Simulation summary

At the r2SCAN+rVV10 level, Cmcm Zr3AlN(001) on Imma Zn2SnO4(010) [spinel (110)] (remark: this method failed a lab check: work of separation) shows a work of separation of 4.32 J/m². According to r2SCAN+rVV10, a film of P6_3mc CuI(11-20) on Ia-3 Lu2O3(100) has a work of separation of 1.01 J/m², a shortest distance across of 1.85 Å and an interface dipole of 1.33 eV. According to r2SCAN+rVV10, a film of Cmc2_1 Si2N2O(010) on R-3m TlSbTe2(10-14) has a work of separation of 1.06 J/m², a shortest distance across of 2.18 Å and an interface dipole of 1.49 eV. At the r2SCAN+rVV10 level, a film of P-3m1 HfTe2(0001) on P6_3/mmc Ru(0001) shows a work of separation of 1.41 J/m², a shortest distance across of 2.60 Å and a contact potential of -0.213 eV. At the r2SCAN+rVV10 level, a film of R-3m KLuS2(10-14) on F-43m InP(110) shows a work of separation of 0.580 J/m², a shortest distance across of 2.64 Å and an interface dipole of -1.13 eV. At the r2SCAN+rVV10 level, the TiAl-terminated antiperovskite-type Ti3AlN(001)/Na(110) interface shows a work of separation of 1.09 J/m², a work of adhesion (at most twice the metal's surface energy) of 0.526 J/m², a contact angle of 0 degrees and a spacing of 2.84 Å. At the r2SCAN+rVV10 level, a film of P6_3/mmc Ti2AlN(0001) on C2/m Zn2V2O7(021) (remark: this method failed a lab check: work of separation) shows a work of separation of 4.56 J/m². According to r2SCAN+rVV10, P-3m1 Sb2Te(0001) on Fm-3m Cu(111), fit 2 has a work of separation of 1.35 J/m², a shortest distance across of 2.47 Å and a contact potential of -0.445 eV. At the r2SCAN+rVV10 level, a film of Cmcm DyCl3(001) on F-43m GaAs(100) shows a work of separation of 0.174 J/m², a shortest distance across of 3.05 Å and an interface dipole of -0.455 eV. At the r2SCAN+rVV10 level, a film of Pnma PtSi(101) on I4/mmm Ba2ZrS4(110) (remark: this method failed a lab check: work of separation) shows a work of separation of 1.22 J/m². According to r2SCAN+rVV10, the rock salt-type SrO(001)/Pt(111) interface (remark: this method failed a lab check: a work of adhesion's change between two substrates) has a work of separation of 1.18 J/m², a work of adhesion (at most twice the metal's surface energy) of 1.18 J/m² and a contact angle of 116 degrees. According to r2SCAN+rVV10, a film of Pm-3m LaZn(100) on Pnma Ru4Si3(001) has a work of separation of 3.31 J/m², a shortest distance across of 2.46 Å and a contact potential of -0.423 eV. According to r2SCAN+rVV10, R-3m RbLaS2(0001) on P63/mmc WSe2(0001) has a work of separation of 0.189 J/m², a shortest distance across of 3.48 Å and an interface dipole of -1.45 eV. According to r2SCAN+rVV10, a film of I4/mcm Ir3Si(101) on P6_3/mmc Ru(0001) has a work of separation of 5.48 J/m², a shortest distance across of 2.54 Å and a contact potential of 0.00213 eV. At the r2SCAN+rVV10 level, I-42d ZnCN2(110) on I-42d CuAlS2(101) shows a work of separation of 1.42 J/m², a shortest distance across of 1.90 Å and an interface dipole of -0.858 eV. At the r2SCAN+rVV10 level, a film of P-6m2 MoC(10-10) on Fm-3m Al(100), fit 2 shows a work of separation of 4.39 J/m², a shortest distance across of 2.07 Å and a contact potential of 1.17 eV. According to r2SCAN+rVV10, a film of Fm-3m K2Se(110) on Pnnm FeP2(010) has a work of separation of 0.564 J/m², a shortest distance across of 2.30 Å and an interface dipole of -2.88 eV. According to r2SCAN+rVV10, a film of Pm-3m YbIn(111) on P6/mmm TiB2(0001) has a work of separation of 3.77 J/m², a shortest distance across of 2.55 Å and a contact potential of -1.93 eV. According to r2SCAN+rVV10, Fm-3m ErAs(100) on Fm-3m TiN(100) has a work of separation of 0.925 J/m², a shortest distance across of 2.53 Å and a contact potential of 1.25 eV. According to r2SCAN+rVV10, a film of P-4m2 AlInAs2(001) [zincblende (100)] on P4_2/mnm ZnF2(100) has a work of separation of 0.380 J/m², a shortest distance across of 2.35 Å and an interface dipole of -0.263 eV. At the r2SCAN+rVV10 level, a film of Pnna GeAsSe(001) on I-43d Bi4Ge3O12(100) shows a work of separation of 0.285 J/m², a shortest distance across of 1.75 Å and an interface dipole of -0.921 eV. At the r2SCAN+rVV10 level, the Ca2CuO2Br2 bilayer shows a work of separation of 0.280 J/m², a shear stiffness of 26.6 GPa/nm and a gap between the layers' outermost nuclei of 2.72 Å. At the r2SCAN+rVV10 level, a film of F-43m CdS(110) on Fd-3m Lu2Ti2O7(110) shows a work of separation of 0.521 J/m², a shortest distance across of 2.17 Å and an interface dipole of 0.788 eV. At the r2SCAN+rVV10 level, a film of Fm-3m Mg2Sn(110) on Fm-3m Rb2PtCl6(110) shows a work of separation of 1.11 J/m², a shortest distance across of 2.39 Å and an interface dipole of -1.11 eV.